Computed values

1. Ru2Rh2Pt (P-3m1): DFT (r2SCAN) mean ε2 over 800–2500 nm (interband only, no Drude term) 95
2. ErIr2Si2 (I4/mmm): DFT (r2SCAN) mean ε2 over 800–2500 nm (interband only, no Drude term) 22
3. Sr2Ca2In2N (I41/amd): DFT (r2SCAN) mean ε2 over 800–2500 nm (interband only, no Drude term) 9.4
4. Ta3RuRh2 (Imma): DFT (r2SCAN) mean ε2 over 800–2500 nm (interband only, no Drude term) 31
5. Pd3AuSb (C2/c): DFT (r2SCAN) mean ε2 over 800–2500 nm (interband only, no Drude term) 35
6. WPd12Zn3 (P4/mmm): DFT (r2SCAN) mean ε2 over 800–2500 nm (interband only, no Drude term) 60
7. Zr6InBi (Amm2): DFT (r2SCAN) mean ε2 over 800–2500 nm (interband only, no Drude term) 41
8. MgPtP (Pmc21): DFT (r2SCAN) mean ε2 over 800–2500 nm (interband only, no Drude term) 4.8
9. GdFe2Ge2 (I4/mmm): DFT (r2SCAN) mean ε2 over 800–2500 nm (interband only, no Drude term) 25
10. La6Ru2RhAu (R3): DFT (r2SCAN) mean ε2 over 800–2500 nm (interband only, no Drude term) 34
11. Mg2NiAu8 (Immm): DFT (r2SCAN) mean ε2 over 800–2500 nm (interband only, no Drude term) 50
12. Mg3TaPd12 (P4/mmm): DFT (r2SCAN) mean ε2 over 800–2500 nm (interband only, no Drude term) 42
13. HoIrSi3 (I4mm): DFT (r2SCAN) mean ε2 over 800–2500 nm (interband only, no Drude term) 27
14. DyMnGe (Pnma): DFT (r2SCAN) mean ε2 over 800–2500 nm (interband only, no Drude term) 24
15. La5RuSn2 (Pbam): DFT (r2SCAN) mean ε2 over 800–2500 nm (interband only, no Drude term) 26
16. Ca2RuGa3 (P63/mmc): DFT (r2SCAN) mean ε2 over 800–2500 nm (interband only, no Drude term) 30
17. Ti2Sn3 (Cmce): DFT (r2SCAN) mean ε2 over 800–2500 nm (interband only, no Drude term) 42
18. LaInAs (P4/nmm): r2SCAN+rVV10 mean ε2 over 800–2500 nm (interband only, no Drude term) 12
19. Ca2Au3Si (Cm): DFT (r2SCAN) mean ε2 over 800–2500 nm (interband only, no Drude term) 29
20. La2RhIr3Sn4 (P-4m2): DFT (r2SCAN) mean ε2 over 800–2500 nm (interband only, no Drude term) 37
21. SrAu5Al3 (Cmcm): DFT (r2SCAN) mean ε2 over 800–2500 nm (interband only, no Drude term) 46
22. Ti6C4Sb (Cmcm): DFT (r2SCAN) mean ε2 over 800–2500 nm (interband only, no Drude term) 31
23. Mg2Pd5Sb (Pbam): DFT (r2SCAN) mean ε2 over 800–2500 nm (interband only, no Drude term) 44
24. Y2WMoC3 (Cm): DFT (r2SCAN) mean ε2 over 800–2500 nm (interband only, no Drude term) 26